Formula; Symmetry; Case; Theory; Remark; Result
w-AlN; -; defect pair of substitutional calcium on the aluminum site and a nitrogen-site vacancy (CaAl–VN), net spin moment: 0 μB for charge +2, 1 μB for charge +1; r2SCAN; such values missed their lab check; emission FWHM at 0 K for electron capture in charge state +2 0.55 eV
monoclinic ZrO2; P21/c; Fe on Zr's site, net spin 5 μB at charge -1 and 4 μB at charge -2; DD-r²SCAN; such values missed their lab check; emission FWHM at 0 K for electron capture in charge state -1 0.57 eV
hexagonal GaN; -; defect pair of a gallium-site vacancy and fluorine at an interstitial site (V_Ga–F_i), net spin moment: 1 μB for charge -1, 0 μB for charge -2; HISS; such values missed their lab check; "emission FWHM at 0 K for electron capture in charge state -1 0.44 eV; FWHM at 0 K of the luminescence from hole capture by a centre of charge -2 0.43 eV"
4H-SiC; P63mc; interstitial C next to interstitial C, net spin 1 μB at charge +1 and 0 μB at charge 0; DD-r²SCAN; such values missed their lab check; emission FWHM at 0 K for electron capture in charge state +1 0.50 eV